1. rhombohedral TiVC2 in R-3m, No. 166: r²SCAN formation energy -0.77 eV atom⁻¹